Simulation summary

Calculations on rhombohedral Bi3Sn in R-3m with PBEsol+D3(BJ) yield a density of states within about 0.2 eV of the Fermi energy of 0.533 states/eV per atom.
With DFT (LDA), we obtain for monoclinic InPdPt in C2/m (remark: doubtful: it includes the strain energy of another functional's geometry) an E_f of -0.44 eV/atom.
With BLYP, we obtain for cubic CuV in Pm-3m an average volume per atom of 13.6 Å3/atom.
With DFT-HSE06, we obtain for monoclinic CO8Si3 in C2 a calculated E_gap of 7.78 eV.
Calculations on orthorhombic CHfN2Zr3 in Imm2 with DFT-r2SCAN yield an E_f of -1.43 eV/atom.
With DFT (LDA), we obtain for Ti4CN3 in Cmmm a density of states within about 0.2 eV of the Fermi energy of 0.368 states/eV per atom.
Calculations on rhombohedral Cd2MgO4Zn in R3m with DFT-HSE06 yield a calculated smallest valence-to-conduction band gap at the same k-point of 1.553 eV.
Calculations on trigonal AlCu2 in P-3m1 with DFT-PBEsol yield an average volume per atom of 12.3 Å3/atom.